First-principles data

formula & space group & case & functional & remark & result \\
\hline
reaction Co(Me-amd)2(g) + 4 H2O2(g) → Co(s) + 4 CO2(g) + 4 HCN(g) + 11 H2(g) & - & Me-amd: N,N'-dimethylacetamidinate & ωB97M(2) with measured sublimation enthalpies & the same calculation in ωB97M-V missed its lab check & reaction enthalpy at 298 K -6.51 eV \\
[Ce(C2HO4)(H2O)8]3+ (solvent: water) & - & capped square antiprismatic, singlet, ligand bound by 1 carboxyl O, protonated at carboxyl O; ligand, in any protonation state: oxalate & ωB97M-V/SMD//B3LYP-D4 with no outer waters & - & intrinsic atomic orbital partial charge on cerium 1.50 e; oxalate ligand IAO charge -0.36 e; mean q_IAO per H₂O ligand 0.23 e; IAO charge on the most positive H 0.443 e \\
ZrB2 & P6/mmm & Mg in an interstitial position (Mg_i) & optB86b-vdW on r2SCAN geometries & not checked against measurements; may not be converged with the cell's size; it pushes an atom of B off its site & heat of solution of Mg from bulk magnesium 9.96 eV \\
freestanding (001)-oriented ZrO2 thin film 6 cation layers thick, cut from the ferroelectric orthorhombic Pca2_1 phase & - & polar axis c, 1×2 cell, 2 OH⁻ on the positive face and 2 H⁺ on the negative face, co-doped with 1 Ta for Zr and 1 N for O per 53 Å² cell, dopants in the outermost cation layer at the positive face & PBEsol on r2SCAN+rVV10 geometries & the same calculation in r2SCAN+rVV10 missed its lab check; includes a lasting rearrangement of the host & Ta dopant segregation energy from the center of the film (negative favors segregation) -1.080 eV per Ta \\
Ge at the Cu(111)/TaN(0001) coincidence interface with Ta-terminated WC-type TaN & - & substitutional at the most loosely packed Cu site, 0.66 nm² per solute, 4:3 supercell matching, rotation 30°, in-plane strain in TaN of -0.6% and -0.6% & r2SCAN & not checked against measurements; an idealized interface, with no sites tried inside the TaN & solute segregation energy, referenced to a substitutional site in bulk Cu (negative values favour segregation) -0.28 eV \\
F⁻ attack on a Si(OSiH3)F2-OSiH3 cluster representing SiO2 with Si–O bond rupture in aqueous medium & - & extra explicit waters: 4, etchant: 1 M, mechanism: associative & LC-ωPBE-D3(BJ)/SMD//B3LYP-D4 & this method missed its lab check & G_rel of the reactant complex (RC) at 25 °C, with the infinitely separated reactants set to zero 21.4 kJ mol⁻¹; G(TS1) − G(separated reactants) for Si–F formation at 25 °C 22.4 kJ mol⁻¹; Gibbs free energy of the first intermediate (adduct) relative to the separated reactants at 25 °C -4.2 kJ mol⁻¹; G_rel(TS2) at 25 °C (Si–O bond making, isolated reactants = 0) 19.7 kJ mol⁻¹; relative Gibbs energy of the adduct INT2 (25 °C, separated reactants as zero) 6.4 kJ mol⁻¹; ΔG(TS3, 3 H transfers) vs. separated reactants at 25 °C 40.8 kJ mol⁻¹ \\
free-standing (100) slab of nonpolar orthorhombic (Pbcn) Hf0.5Zr0.5O2 with 5 cation layers & - & indexed with a = 4.9 Å, b = 5.7 Å, c = 5.2 Å, alternating Hf/Zr layers, no adsorbates & HSE06 on r2SCAN+rVV10 geometries & not checked against measurements; it may have no barrier to the lower form; only metastable & surface formation energy (mean of both faces) 1.88 J m⁻²; ΔE vs. bulk monoclinic (P21/c) 780.4 meV per cation; absolute electrostatic potential energy difference between the vacuum regions on either side of the slab 0.00 eV \\
amorphous 1:3:6 indium-gallium-zinc oxide & - & O atom (neighbours Zn at 2.00 Å (which has 4 O), Zn at 2.04 Å (5 O), In at 2.28 Å (5 O), Zn at 2.37 Å (4 O), In at 2.53 Å (5 O); 2.25 Å from the defect) at an O vacancy with one H 2.8 Å away (charge 0; as H on metal; the missing O was bonded to 2 In, 1 Ga and 1 Zn; the metals nearest to the vacant site are In at 1.2 Å, Zn at 1.9 Å, Ga at 2.5 Å, In at 3.2 Å and Zn at 3.4 Å) & HSE06 on r2SCAN geometries & not checked against measurements; a learned potential made the glass; it may ionize in a larger cell; this form is never the stable one in HSE06 & one-third of the trace of the ¹⁷O hyperfine tensor -135 MHz; smallest-magnitude ¹⁷O A-tensor principal component -121 MHz; ¹⁷O hyperfine principal value (intermediate in magnitude) -121 MHz; ¹⁷O HFC tensor principal value of greatest magnitude -165 MHz \\
ZrO2:Y,Gd (antipolar Pbca, Y = 3.12% of cations, Gd = 3.12% of cations, compensating V_O = 1.56% of O sites) & - & zero stress, one Zr30YGdO63 special quasirandom structure (SQS) & r2SCAN+rVV10 & - & Q_Bader(Y), mean 2.25 e; Q_Bader(Zr), mean 2.69 e; Q_Bader(Gd), mean 2.18 e; Q_Bader(O), mean -1.35 e \\
amorphous InGaZnO4 & - & O atom (bonded to 2 In and 1 Zn; 3.73 Å from the defect) at an O vacancy holding one H (charge -1; as H on metal; the missing O was bonded to 3 In and 1 Zn; nearest metals In at 2.1 Å, In at 2.1 Å, In at 2.4 Å, Zn at 2.4 Å and Zn at 3.0 Å) & r2SCAN & not checked against measurements; a learned potential made the glass; it may ionize in a larger cell; metals trap two of the electrons, and in HSE06 such forms are almost never as stable as charge +1; without the cell's charged background, about 0.2 eV higher per unit of positive charge; with the core hole its sign may differ & O 1s BE shift (initial state only) vs. mean O BE of the defect-free film -0.86 eV; initial-state chemical shift of the O 1s XPS binding energy from the same atom's defect-free value -0.25 eV \\
a single Ag adatom at a close-packed step of Nb(110) & - & - & transition-state theory on PBEsol & the same calculation in r2SCAN+rVV10 missed its lab check on barriers; the prefactor is assumed, and may be tenfold off & frequency per pathway of exchange descent at the step edge at 25 °C 4.4e-06 s⁻¹; frequency per pathway of exchange descent at the step edge at 100 °C 0.014 s⁻¹; frequency per pathway of exchange descent at the step edge at 250 °C 130 s⁻¹; frequency per pathway of exchange descent at the step edge at 400 °C 21000 s⁻¹ \\
amorphous 4:2:3 indium-gallium-zinc oxide & - & O atom (bonded to 1 In, 1 Ga and 2 Zn; 3.51 Å from the defect) at an O vacancy (charge 0; the missing O was bonded to 2 In and 2 Zn; nearest metals Zn at 1.8 Å, In at 1.9 Å, Zn at 2.1 Å, In at 2.4 Å and Ga at 3.4 Å) & r2SCAN & not checked against measurements; a learned potential made the glass; with the core hole its sign may differ & O 1s BE shift (initial state only) vs. mean O BE of the defect-free film -0.01 eV; initial-state chemical shift of the O 1s XPS binding energy from the same atom's defect-free value 0.01 eV \\